DFT results

Q: What does rVV10 give for In2Sb2Se3Te3 in P1, no. 1?
A: The lattice parameter along the a axis is 4.209 Å, the unit-cell parameter b is 7.325 Å, the c-axis lattice parameter is 10.13 Å, the ρ is 5.988 g/cc, the average nearest-neighbor distance ⟨d_NN⟩ is 2.898 Å and the avg. interlayer spacing is 9.830 Å.

Q: What does DFT (r2SCAN) give for Mn-site Cr in MnCo2Sn in Fm-3m, no. 225 (1/8 substitution)?
A: The density of states within about 0.4 eV of the Fermi energy is 0.544 states/eV per atom, the spin polarization near the Fermi level is 10.67 %, the total spin magnetic moment of the cell is 40.22 Bohr magnetons and the highest spin moment of any atom is 3.476 Bohr magnetons.

Q: What does PET-MAD-S 1.6 (machine-learned potential) give for the (100) surface plane of AuSbS2 in P-1, no. 2 (t_film = 10.7 Å)?
A: The surface formation energy is 0.18 J/m2.

Q: What does DFT (r2SCAN) give for Si-site Al (site 1 of 3) in Y2Ir3Si5 in C2/c, no. 15 (1/20 substitution)?
A: The density of states within about 0.4 eV of the Fermi energy is 0.346 states/eV per atom.

Q: What does r2SCAN+SOC give for Ta-site Ti in Ta2Ru5As in Pbam, no. 55 (1/8 substitution)?
A: The density of states within about 0.4 eV of the Fermi energy is 0.451 states/eV per atom.

Task: estimate the SOGGA result for P-site As in Nb4InC2P in P-6m2, no. 187 (1/4 substitution).
Answer: density of states within about 0.4 eV of the Fermi energy 0.391 states/eV per atom

Q: What does MS-PBEl give for neutral antisite Pt on the Al sublattice in Zr3PtCu2Al3 in P31m, no. 157 (vs. pure elements, 27 atoms/cell) (remark: doubtful: it includes the strain energy of another functional's geometry)?
A: The formation energy E_f is -0.03 eV.

Task: estimate the TASK result for ordered GaTe0.25S0.75 in Cm, no. 8 (remark: doubtful).
Answer: direction-averaged hole mass m_h (harmonic mean) 0.439 m_e

Task: estimate the hybrid DFT (HSE06) result for In2Al4N3P3 in P3m1, no. 156.
Answer: calculated HOMO-LUMO gap 0.199 eV

Task: estimate the DFT (PBEsol) result for I-site Te (5-fold site) in Li2MgI4 in Cmmm, no. 65 (1/16 substitution).
Answer: total spin magnetic moment of the cell 1 Bohr magnetons and highest spin moment of any atom 0.415 Bohr magnetons

Q: What does optB88-vdW give for Mg3Y3Au2Ga in P-62m, no. 189 (remark: doubtful)?
A: The density of states within about 0.2 eV of the Fermi energy is 0.619 states/eV per atom.

Q: What does DFT (PBEsol) give for Sc-site Zr in Sc3RhPt3 in R-3, no. 148 (Zr doping level: 8.33%)?
A: The density of states within about 0.4 eV of the Fermi energy is 0.516 states/eV per atom.